First-principles data

At the harmonic transition-state theory on r2SCAN+rVV10//rev-vdW-DF2 level, the elementary step CH3N(CH)CH2* → CH3N(CH)CH* + H* at the Al/Ru-terminated (110) surface of RuAl (remark: the same calculation in rev-vdW-DF2 missed its lab check on barriers; the slab's lower magnetic state isn't used) shows a lg(k_fwd/s⁻¹) at 200 °C of 12.8, a lg(k_fwd/s⁻¹) at 300 °C of 12.7, a lg(k_fwd/s⁻¹) at 400 °C of 12.7 and a 300 °C reverse rate constant per site at unit coverages, log10(k/s⁻¹) of 6.3.
According to harmonic transition-state theory on optB88-vdW//rev-vdW-DF2, the reaction Ir(cod)(Cp)* + O* → Ir(cyclo[CCH2CH2CHCHCH2CH2CH])(Cp)* + OH* on Ir(211) precovered with 7.7 O per nm² (1.82 nm² cell, cod: 1,5-cyclooctadiene) (remark: the same calculation in rev-vdW-DF2 missed its lab check on clean surfaces' barriers; may be too fast, as any rise to the separated fragments isn't counted) has a log10 of the forward rate constant in s⁻¹ at 200 °C, per site at unit coverages of 4.0, a log10 of the forward rate constant in s⁻¹ at 300 °C, per site at unit coverages of 5.7 and a log10 of the forward rate constant in s⁻¹ at 400 °C, per site at unit coverages of 6.8.
At the harmonic transition-state theory on RPBE//rev-vdW-DF2 level, the reaction CH3C(O)CHC(CH2)O* + O* → CH2C(O)CHC(CH2)O* + OH* on Rh(100) (remark: a lower path, on which other bonds change too, may exist) shows a log10 of the forward rate constant in s⁻¹ at 200 °C, per site at unit coverages of 6.5, a log10 of the forward rate constant in s⁻¹ at 300 °C, per site at unit coverages of 7.6, a log10 of the forward rate constant in s⁻¹ at 400 °C, per site at unit coverages of 8.4 and a 300 °C reverse rate constant per site at unit coverages, log10(k/s⁻¹) of 4.0.
At the harmonic transition-state theory on rev-vdW-DF2 level, the reaction CHCHNH2* → CHCHNH* + H* on Al-terminated NiAl(100) (remark: this method missed its lab check on barriers) shows a lg(k_fwd/s⁻¹) at 200 °C of 2.4, a lg(k_fwd/s⁻¹) at 300 °C of 4.4, a lg(k_fwd/s⁻¹) at 400 °C of 5.8 and a 300 °C reverse rate constant per site at unit coverages, log10(k/s⁻¹) of -0.9.
At the harmonic transition-state theory on rev-vdW-DF2 level, Mo(110): BH2OC(CH3)(CHC(CH3)(O))* -> BHOC(CH3)(CHC(CH3)(O))* + H* (remark: this method missed its lab check on barriers; a lower, chelated state may have been missed) shows a lg(k_fwd/s⁻¹) at 200 °C of 11.0, a lg(k_fwd/s⁻¹) at 300 °C of 11.6 and a lg(k_fwd/s⁻¹) at 400 °C of 12.0.
According to harmonic transition-state theory on RPBE//rev-vdW-DF2, the reaction HCOOH* → CHOH* + O* on Ru(0001) precovered with 1.9 (Cp) per nm² (1.59 nm² cell) has a lg(k_fwd/s⁻¹) at 200 °C of 1.8, a lg(k_fwd/s⁻¹) at 300 °C of 3.6 and a lg(k_fwd/s⁻¹) at 400 °C of 4.9.
At the harmonic transition-state theory on r2SCAN+rVV10//rev-vdW-DF2 level, the splitting of CH2OH* into CH2* and OH* on the Ni2Al3(10-11) surface with aluminum as the outermost layer (remark: the same calculation in rev-vdW-DF2 missed its lab check on barriers) shows a lg(k_fwd/s⁻¹) at 200 °C of 8.1, a lg(k_fwd/s⁻¹) at 300 °C of 9.1, a lg(k_fwd/s⁻¹) at 400 °C of 9.8 and a 300 °C reverse rate constant per site at unit coverages, log10(k/s⁻¹) of -7.4.